Relaxed structures from a DFT study of an ordered monolayer of the alkyne C10H18 (R-C≡CH → RCC* + ½ H2, R = octyl) on bare Ni(111)

They can include metastable forms, forms that only their symmetry keeps from distorting, and reference structures, such as a clean host or a free molecule. Many lattices were held, and may come from another functional. Learned potentials proposed many of the starting structures, and made any amorphous part.

A slab (20 C, 34 H and 28 Ni atoms, net moment 15.3 μB), relaxed in rev-vdW-DF2 with the first 14 atoms held:
82
Lattice="-8.576 -2.122 0 0 -4.244 0 0 0 36" pbc="T T F"
Ni -6.126 -4.951 1
Ni -3.675 -4.951 1
Ni -7.351 -2.829 1
Ni -4.901 -2.829 1
Ni -2.45 -2.829 1
Ni 0 -2.829 1
Ni -1.225 -0.707 1
Ni -7.351 -5.659 3.001
Ni -6.126 -3.537 3.001
Ni -3.675 -3.537 3.001
Ni -1.225 -3.537 3.001
Ni -4.901 -1.415 3.001
Ni -2.45 -1.415 3.001
Ni 0 -1.415 3.001
Ni -4.909 -4.276 5.045
Ni -2.463 -4.246 5.013
Ni -0.003 -4.235 5.026
Ni -6.127 -2.115 5.022
Ni -3.682 -2.125 4.991
Ni -1.219 -2.119 5.005
Ni -7.34 -4.26 5.063
Ni -4.871 -2.895 6.981
Ni -2.518 -2.875 7.013
Ni -7.378 -2.781 7.006
Ni -1.217 -0.627 7.042
Ni -3.653 -5.019 7.082
Ni -0.006 -2.787 7.121
Ni -6.114 -5.013 7.52
C -6.066 -3.335 8.326
C -1.268 -2.109 8.255
C -2.429 -1.474 8.567
C -6.644 -2.19 8.793
H -3.982 -4.719 9.66
H -8.173 -5.421 9.868
C -3.125 -1.141 9.86
C -7.357 -1.889 10.077
H -3.565 -2.085 10.243
H -7.828 -2.831 10.425
H -1.76 -3.839 10.525
H -5.983 -4.641 10.823
C -2.231 -4.751 10.936
C -6.475 -5.561 11.19
H -1.405 -1.201 11.185
H -5.667 -2.031 11.44
H -3.869 -3.732 11.909
H -8.127 -4.558 12.147
C -3.041 -4.415 12.189
C -7.31 -5.252 12.43
H -3.532 -1.091 12.562
H -7.81 -1.934 12.773
H -1.753 -2.854 12.972
H -6.017 -3.722 13.249
C -2.242 -3.781 13.329
C -6.521 -4.647 13.587
H -1.422 -4.462 13.629
H -5.712 -5.342 13.887
H -3.93 -2.781 14.237
H -8.206 -3.64 14.489
C -3.115 -3.465 14.546
C -7.402 -4.338 14.796
H -3.616 -4.393 14.882
H -7.915 -5.264 15.118
H -1.857 -1.919 15.404
H -6.128 -2.816 15.658
C -2.365 -2.848 15.727
C -6.642 -3.742 15.978
H -1.56 -3.536 16.052
H -5.84 -4.441 16.286
H -4.073 -1.843 16.585
H -8.325 -2.727 16.869
C -3.281 -2.543 16.913
H -3.805 -3.469 17.211
C -7.536 -3.438 17.179
H -8.065 -4.361 17.48
H -2.05 -1.012 17.871
C -2.555 -1.959 18.124
H -6.257 -1.934 18.111
C -6.776 -2.87 18.377
H -1.786 -2.654 18.5
H -6.012 -3.58 18.735
H -3.254 -1.756 18.951
H -7.451 -2.652 19.219

A slab (20 C, 34 H and 28 Ni atoms, net moment 15.3 μB), relaxed in rev-vdW-DF2 with the first 14 atoms held:
82
Lattice="-8.576 -2.122 0 0 -4.244 0 0 0 36" pbc="T T F"
Ni -6.126 -4.951 1
Ni -3.675 -4.951 1
Ni -7.351 -2.829 1
Ni -4.901 -2.829 1
Ni -2.45 -2.829 1
Ni 0 -2.829 1
Ni -1.225 -0.707 1
Ni -7.351 -5.659 3.001
Ni -6.126 -3.537 3.001
Ni -3.675 -3.537 3.001
Ni -1.225 -3.537 3.001
Ni -4.901 -1.415 3.001
Ni -2.45 -1.415 3.001
Ni 0 -1.415 3.001
Ni -7.355 -4.227 5.036
Ni -4.909 -4.239 5.001
Ni -2.464 -4.248 5.003
Ni -8.56 -2.127 5.02
Ni -3.674 -2.125 5.044
Ni -1.231 -2.127 4.996
Ni -6.137 -2.118 5.055
Ni -6.163 -4.963 7.046
Ni -8.57 -4.9 7.017
Ni -1.29 -0.767 6.989
Ni -3.664 -4.987 7.089
Ni -2.428 -2.872 7.063
Ni -4.871 -2.786 7.064
Ni -7.291 -2.851 7.354
C -0.112 -4.211 8.242
C -4.842 -4.289 8.264
C -1.29 -3.604 8.535
C -5.918 -3.601 8.716
H -2.836 -2.598 9.638
C -1.977 -3.264 9.829
C -6.383 -3.327 10.127
H -7.268 -2.673 10.104
H -2.406 -4.204 10.234
H -0.604 -1.705 10.401
H -6.723 -4.294 10.547
H -4.918 -1.796 10.602
C -1.035 -2.619 10.847
H -0.186 -3.302 11.039
C -5.342 -2.707 11.069
H -4.501 -3.408 11.217
H -2.579 -1.584 11.944
H -6.846 -5.923 12.229
C -1.747 -2.284 12.153
C -5.996 -2.366 12.412
H -2.219 -3.201 12.559
H -6.444 -3.285 12.836
H -0.361 -0.758 12.813
H -4.608 -5.067 13.041
C -0.83 -1.678 13.213
H -8.574 -4.502 13.417
C -5.075 -1.738 13.457
H -4.244 -2.432 13.681
H -2.381 -0.647 14.306
H -6.639 -4.936 14.524
C -1.558 -1.356 14.516
C -5.813 -5.638 14.752
H -2.042 -2.277 14.898
H -6.297 -2.309 15.144
H -0.18 -4.091 15.234
H -4.43 -4.124 15.45
C -0.659 -0.774 15.605
C -4.928 -5.034 15.84
H -8.409 -3.604 15.812
H -4.115 -1.498 16.084
H -2.218 -3.996 16.691
H -6.503 -3.971 16.863
C -1.409 -0.474 16.903
C -5.697 -4.684 17.115
H -1.911 -1.397 17.251
H -6.201 -5.593 17.491
H -0.032 -3.231 17.709
H -4.305 -3.182 17.871
C -0.517 -4.172 18.016
C -4.823 -4.091 18.219
H -8.295 -2.766 18.275
H -4.052 -4.807 18.546
H -1.094 -3.97 18.932
H -5.421 -3.817 19.103

A slab (20 C, 34 H and 28 Ni atoms, net moment 15.2 μB), relaxed in rev-vdW-DF2 with the first 14 atoms held:
82
Lattice="-8.576 -2.122 0 0 -4.244 0 0 0 36" pbc="T T F"
Ni -6.126 -4.951 1
Ni -3.675 -4.951 1
Ni -7.351 -2.829 1
Ni -4.901 -2.829 1
Ni -2.45 -2.829 1
Ni 0 -2.829 1
Ni -1.225 -0.707 1
Ni -7.351 -5.659 3.001
Ni -6.126 -3.537 3.001
Ni -3.675 -3.537 3.001
Ni -1.225 -3.537 3.001
Ni -4.901 -1.415 3.001
Ni -2.45 -1.415 3.001
Ni 0 -1.415 3.001
Ni -4.914 -4.262 5.016
Ni -2.44 -4.268 5.019
Ni -7.341 -4.244 5.037
Ni -6.14 -2.105 5.037
Ni -3.677 -2.136 4.978
Ni -1.219 -2.114 5.016
Ni -0.016 -0.009 5.048
Ni -3.702 -5.014 6.96
Ni -8.57 -4.93 7.01
Ni -4.879 -2.873 6.981
Ni -2.535 -2.876 6.973
Ni -7.403 -2.801 7.056
Ni -6.112 -5.023 7.453
Ni -1.271 -0.693 7.464
C -6.056 -3.39 8.33
C -1.264 -2.366 8.321
C -1.851 -3.52 8.742
C -6.533 -2.206 8.792
H -3.28 -4.782 9.656
H -7.755 -5.128 9.894
C -2.532 -4.035 9.971
C -7.011 -5.912 10.104
H -3.975 -2.459 10.327
H -6.156 -5.387 10.575
H -1.779 -4.599 10.554
H -8.391 -3.26 10.599
C -3.207 -3.017 10.893
C -7.607 -2.666 11.102
H -2.466 -2.282 11.251
H -6.835 -3.379 11.44
H -4.618 -4.434 11.697
H -0.376 -3.317 11.926
C -3.839 -3.746 12.077
C -8.196 -6.158 12.296
H -3.074 -4.394 12.546
H -5.212 -2.191 12.71
H -7.403 -5.536 12.757
H -1.038 -1.305 12.925
C -4.441 -2.847 13.154
C -0.25 -0.669 13.376
H -3.659 -2.171 13.548
H -8.068 -3.49 13.775
H -5.839 -4.313 13.902
H -1.622 -3.415 14.116
C -5.048 -3.65 14.303
C -0.849 -4.096 14.52
H -4.275 -4.325 14.717
H -0.064 -3.437 14.941
H -6.406 -2.126 15.025
H -2.239 -1.35 15.238
C -5.628 -2.799 15.431
C -1.449 -0.691 15.647
H -4.838 -2.137 15.835
H -0.675 -1.368 16.053
H -7.007 -4.292 16.152
H -2.826 -3.441 16.375
C -6.217 -3.637 16.566
C -2.029 -4.09 16.781
H -5.437 -4.317 16.953
H -1.248 -3.404 17.156
H -7.585 -2.136 17.373
H -3.372 -1.357 17.612
C -6.789 -2.815 17.72
C -2.58 -0.666 17.947
H -6.009 -2.195 18.194
H -1.789 -1.274 18.416
H -7.218 -3.465 18.499
H -3.01 -4.26 18.726

A slab (28 Ni atoms, net moment 17.9 μB), relaxed in rev-vdW-DF2 with the first 14 atoms held:
28
Lattice="-8.576 -2.122 0 0 -4.244 0 0 0 36" pbc="T T F"
Ni -6.126 -4.951 1
Ni -3.675 -4.951 1
Ni -7.351 -2.829 1
Ni -4.901 -2.829 1
Ni -2.45 -2.829 1
Ni 0 -2.829 1
Ni -1.225 -0.707 1
Ni -7.351 -5.659 3.001
Ni -6.126 -3.537 3.001
Ni -3.675 -3.537 3.001
Ni -1.225 -3.537 3.001
Ni -4.901 -1.415 3.001
Ni -2.45 -1.415 3.001
Ni 0 -1.415 3.001
Ni -7.353 -4.246 5.024
Ni -4.904 -4.247 5.024
Ni -2.453 -4.247 5.022
Ni -6.128 -2.125 5.023
Ni -3.678 -2.125 5.021
Ni -1.227 -2.125 5.022
Ni -0.002 -0.002 5.022
Ni -6.13 -4.954 7.034
Ni -3.68 -4.955 7.028
Ni -7.355 -2.831 7.028
Ni -4.906 -2.832 7.028
Ni -2.455 -2.832 7.026
Ni -0.004 -2.832 7.029
Ni -1.228 -0.709 7.026

A slab (10 C, 17 H and 16 Ni atoms, net moment 8.9 μB), relaxed in rev-vdW-DF2 with the first 8 atoms held:
43
Lattice="-4.9006 0 0 0 -4.244 0 0 0 36" pbc="T T F"
Ni -2.45 -2.829 1
Ni 0 -2.829 1
Ni -3.675 -0.707 1
Ni -1.225 -0.707 1
Ni -3.675 -3.537 3.001
Ni -1.225 -3.537 3.001
Ni -2.45 -1.415 3.001
Ni 0 -1.415 3.001
Ni -3.689 -2.119 5.019
Ni -1.225 -2.12 4.997
Ni -2.452 -0.001 5.01
Ni -4.889 -4.237 5.051
Ni -2.525 -2.873 7.015
Ni -1.196 -0.652 7.042
Ni -0.006 -2.843 7.125
Ni -3.641 -0.737 7.087
C -1.249 -2.141 8.247
C -2.402 -1.473 8.543
H -3.857 -0.36 9.68
C -3.035 -1.079 9.851
H -3.51 -1.985 10.279
H -1.551 -3.841 10.386
C -2.022 -0.49 10.841
H -1.206 -1.221 11.002
H -3.494 -3.645 11.997
C -2.675 -0.127 12.173
H -3.159 -1.027 12.602
H -1.214 -2.887 12.769
C -1.695 -3.791 13.193
H -0.875 -0.272 13.366
H -3.171 -2.713 14.353
C -2.354 -3.442 14.527
H -2.842 -0.103 14.939
H -0.891 -1.972 15.15
C -1.381 -2.877 15.562
H -0.567 -3.607 15.736
H -2.856 -1.795 16.712
C -2.047 -2.528 16.893
H -2.543 -3.431 17.298
H -0.565 -1.066 17.545
C -1.067 -1.972 17.925
H -0.281 -2.709 18.163
H -1.573 -1.706 18.866

A slab (10 C, 17 H and 16 Ni atoms, net moment 9.5 μB), relaxed in rev-vdW-DF2 with the first 8 atoms held:
43
Lattice="-2.4503 4.244 0 -4.9006 0 0 0 0 36" pbc="T T F"
Ni -4.901 1.415 1
Ni -2.45 1.415 1
Ni -6.126 3.537 1
Ni -3.675 3.537 1
Ni -3.675 0.707 3.001
Ni -1.225 0.707 3.001
Ni -4.901 2.829 3.001
Ni -2.45 2.829 3.001
Ni -3.674 2.135 5.023
Ni -1.227 2.119 4.988
Ni -4.906 4.235 5.024
Ni -2.447 4.237 5.026
Ni -4.844 1.407 7.008
Ni -2.519 1.4 7.016
Ni -6.129 3.527 7.103
Ni -3.686 3.593 7.114
C -1.253 2.109 8.236
C -1.134 0.785 8.55
H -3.003 3.343 9.773
C -0.885 0.143 9.892
H -3.852 1.078 9.978
H -1.838 0.115 10.453
C -4.73 0.965 10.642
H -5.127 1.987 10.79
H -6.271 3.632 11.814
C -4.292 0.376 11.978
H -2.453 1.515 12.045
H -0.273 0.189 12.621
C -3.316 1.301 12.704
H -3.807 2.281 12.87
H -4.767 4.024 13.873
C -2.814 0.756 14.038
H -5.883 1.907 14.094
H -3.677 0.544 14.697
C -1.852 1.704 14.749
H -2.35 2.684 14.891
H -0.846 0.219 15.954
C -1.363 1.186 16.1
H -4.448 2.387 16.195
H -2.235 0.967 16.743
C -5.333 2.163 16.812
H -5.845 3.119 17.011
H -4.98 1.764 17.776

A slab (10 C, 17 H and 16 Ni atoms, net moment 9.2 μB), relaxed in rev-vdW-DF2 with the first 8 atoms held:
43
Lattice="-4.9006 0 0 0 -4.244 0 0 0 36" pbc="T T F"
Ni -2.45 -2.829 1
Ni 0 -2.829 1
Ni -3.675 -0.707 1
Ni -1.225 -0.707 1
Ni -3.675 -3.537 3.001
Ni -1.225 -3.537 3.001
Ni -2.45 -1.415 3.001
Ni 0 -1.415 3.001
Ni -3.673 -2.127 4.992
Ni -1.222 -2.112 5.032
Ni -2.442 -0.012 5.042
Ni -0.012 -0.017 5.031
Ni -4.868 -2.864 7.004
Ni -2.505 -2.814 7.02
Ni -3.691 -0.737 6.989
Ni -1.232 -0.756 7.51
C -1.186 -3.321 8.335
C -1.768 -2.172 8.789
H -3.151 -1.014 9.944
C -2.386 -1.795 10.103
H -2.911 -2.686 10.506
H -0.834 -0.416 10.7
C -1.351 -1.298 11.124
H -0.575 -2.074 11.27
H -2.793 -0.19 12.294
C -1.993 -0.939 12.462
H -2.5 -1.831 12.88
H -0.507 -3.734 13.084
C -1.002 -0.395 13.491
H -0.193 -1.135 13.653
H -2.479 -3.572 14.658
C -1.662 -0.057 14.828
H -2.151 -0.967 15.23
H -0.205 -2.834 15.478
C -0.698 -3.744 15.876
H -4.785 -0.229 16.057
H -2.197 -2.677 17.008
C -1.388 -3.407 17.199
H -1.887 -0.071 17.587
H -4.832 -1.94 17.897
C -0.433 -2.855 18.255
H -4.547 -3.587 18.502
H -0.961 -2.604 19.188

A slab (10 C, 17 H and 20 Ni atoms, net moment 11.2 μB), relaxed in rev-vdW-DF2 with the first 10 atoms held:
47
Lattice="-6.1257 2.122 0 0 -4.244 0 0 0 36" pbc="T T F"
Ni -2.45 -2.829 1
Ni 0 -2.829 1
Ni -3.675 -0.707 1
Ni -1.225 -0.707 1
Ni -4.901 1.415 1
Ni -1.225 -3.537 3.001
Ni -4.901 -1.415 3.001
Ni -2.45 -1.415 3.001
Ni 0 -1.415 3.001
Ni -3.675 0.707 3.001
Ni -6.125 -2.11 5.03
Ni -3.671 -2.122 5.019
Ni -4.908 0.004 5.006
Ni -2.445 0.004 5.009
Ni -1.235 -2.132 5.052
Ni -3.6 -0.753 7.029
Ni -1.228 -0.711 7.005
Ni -4.932 1.494 7.043
Ni -2.476 -2.87 7.126
Ni -0.05 -2.812 7.135
C -4.891 -0.002 8.216
C -3.74 0.636 8.584
H -1.1 -3.193 9.524
H -1.661 -0.559 9.981
C -3.216 0.953 9.966
H -3.303 -2.2 10.126
C -1.772 0.517 10.224
H -3.885 0.473 10.706
H -5.345 -1.187 11.226
C -1.332 -3.464 11.66
H -5.872 1.431 11.669
H -1.465 -2.39 11.897
C -6.006 -1.742 11.921
H -1.992 0.234 12.362
H -3.449 -1.331 13.017
C -5.579 -1.494 13.366
H -3.99 1.279 13.415
H -5.718 -0.423 13.611
C -4.139 -1.898 13.673
H -0.134 -4.167 14.044
H -1.605 -1.481 14.81
C -3.754 -1.669 15.135
H -2.129 -3.122 15.233
C -2.307 -2.054 15.439
H -3.922 -0.606 15.391
H -4.439 -2.248 15.783
H -2.045 -1.866 16.491

A slab (10 C, 17 H and 20 Ni atoms, net moment 11.4 μB), relaxed in rev-vdW-DF2 with the first 10 atoms held:
47
Lattice="-6.1257 2.122 0 0 -4.244 0 0 0 36" pbc="T T F"
Ni -2.45 -2.829 1
Ni 0 -2.829 1
Ni -3.675 -0.707 1
Ni -1.225 -0.707 1
Ni -4.901 1.415 1
Ni -1.225 -3.537 3.001
Ni -4.901 -1.415 3.001
Ni -2.45 -1.415 3.001
Ni 0 -1.415 3.001
Ni -3.675 0.707 3.001
Ni -3.679 -2.112 5.027
Ni -1.228 -2.129 5.008
Ni -4.886 -0.008 5.039
Ni -2.469 -0.011 5.039
Ni -0.007 -0.001 4.99
Ni -2.374 -2.851 7.03
Ni -6.123 -0.703 6.99
Ni -1.203 -0.72 6.988
Ni -4.965 1.425 7.008
Ni -3.669 -0.671 7.482
C -3.724 -2.343 8.297
C -3.177 0.745 8.775
H -1.227 -1.132 9.543
H -0.527 -3.775 9.812
C -2.672 0.38 10.139
C -1.278 -0.243 10.206
H -3.396 -0.327 10.584
H -2.694 -2.956 10.772
H -5.567 0 11.191
H -4.918 1.615 11.5
C -0.944 -0.633 11.643
C -5.683 0.89 11.841
H -1.703 -1.352 12.009
H -1.046 0.259 12.292
H -3.918 -0.991 12.965
C -5.438 0.513 13.301
H -3.278 0.626 13.281
H -0.094 -2.324 13.623
C -4.067 -0.088 13.589
H -5.58 1.412 13.932
H -2.3 -1.938 14.752
C -3.871 -0.456 15.061
H -1.696 -0.305 15.103
H -4.649 -1.184 15.358
C -2.487 -1.032 15.352
H -4.04 0.442 15.684
H -2.372 -1.302 16.413

A slab (10 C, 17 H and 20 Ni atoms, net moment 11.3 μB), relaxed in rev-vdW-DF2 with the first 10 atoms held:
47
Lattice="-6.1257 2.122 0 0 -4.244 0 0 0 36" pbc="T T F"
Ni -2.45 -2.829 1
Ni 0 -2.829 1
Ni -3.675 -0.707 1
Ni -1.225 -0.707 1
Ni -4.901 1.415 1
Ni -1.225 -3.537 3.001
Ni -4.901 -1.415 3.001
Ni -2.45 -1.415 3.001
Ni 0 -1.415 3.001
Ni -3.675 0.707 3.001
Ni -3.682 -2.11 5.033
Ni -1.236 -2.119 5.008
Ni -4.899 0.003 5.006
Ni -0.009 -0.001 5.018
Ni -2.447 -0.009 5.053
Ni -0.084 -2.872 7.03
Ni -2.46 -2.833 7.009
Ni -4.881 1.488 7.047
Ni -1.218 -0.747 7.116
Ni -3.639 -0.696 7.15
C -4.916 -0.005 8.238
C -6.075 0.634 8.567
H -1.448 -0.451 9.709
C -0.549 -1.07 9.888
H -5.199 -1.639 10.156
H -0.904 -1.982 10.409
H -4.032 0.412 10.655
C -5.676 1.821 10.771
C -4.6 0.962 11.431
H -0.121 -4.024 11.562
H -3.093 -1.745 11.626
H -5.082 0.195 12.066
C -3.632 -2.456 12.281
H -2.068 0.3 12.36
H -4.208 -1.833 12.992
C -2.629 -3.301 13.064
H -1.083 -1.796 13.237
H -3.178 0.249 13.727
C -1.649 -2.479 13.9
H -0.127 -4.005 14.014
H -2.216 -1.826 14.59
C -0.669 -3.333 14.705
H -5.197 0.271 14.87
H -1.238 0.249 15.381
C -5.785 -0.4 15.518
H -5.079 -1.059 16.049
H -0.163 -1.895 16.272
